Simulation summary

formula	symmetry	theory	result
LiAg2NpS4	P2/m	r2SCAN	Ag 4d PDOS at EF (states/eV/Ag atom) 0.021; Np 6d PDOS at EF (states/eV/Np atom) 0.003; Np 5f PDOS at EF (states/eV/Np atom) 0.19; S 3p PDOS at EF (states/eV/S atom) 0.053
Ti3Ga2Al	Cmmm	r2SCAN	Ti 3d orbital occupancy per atom 3.0; centroid of the occupied Ti 3d PDOS (EF = 0) -1.45 eV; Ga 4s orbital occupancy per atom 1.1; centroid of the occupied Ga 4s PDOS (EF = 0) -6.98 eV; Ga 4p orbital occupancy per atom 2.5; centroid of the occupied Ga 4p PDOS (EF = 0) -3.14 eV
Ta2NbC3	#71	r2SCAN	perceptual lightness L* 77; a* value 2; CIELAB b* (+ yellow, − blue) 23; C* 23
BaNi2Ga	#166	r2SCAN	absorptive part of the interband relative permittivity at 0.5 eV 74; absorptive part of the interband relative permittivity at 0.75 eV 20; absorptive part of the interband relative permittivity at 1 eV 13; absorptive part of the interband relative permittivity at 1.25 eV 12; absorptive part of the interband relative permittivity at 1.5 eV 15; absorptive part of the interband relative permittivity at 2 eV 12
V4SiTe4	#55	r²SCAN+rVV10	largest on-site spin moment (sphere-integrated) 0.59 μB
Tl2ReOCl5	#107	HSE06	computed Eg (direct) 2.30 eV; computed Eg (with SOC) 1.87 eV; computed Eg^dir (with SOC) 2.33 eV
Ti2V4C3S3	#15	r2SCAN	Ti 3d orbital occupancy per atom 2.9; centroid of the occupied Ti 3d PDOS (EF = 0) -3.60 eV; V 3d orbital occupancy per atom 3.9; centroid of the occupied V 3d PDOS (EF = 0) -2.98 eV; C 2p orbital occupancy per atom 3.4; centroid of the occupied C 2p PDOS (EF = 0) -4.27 eV
LaMg4Rh	#51	r2SCAN	absorptive part of the interband relative permittivity at 0.5 eV 92; absorptive part of the interband relative permittivity at 0.75 eV 52; absorptive part of the interband relative permittivity at 1 eV 42; absorptive part of the interband relative permittivity at 1.25 eV 30; absorptive part of the interband relative permittivity at 1.5 eV 21; absorptive part of the interband relative permittivity at 2 eV 13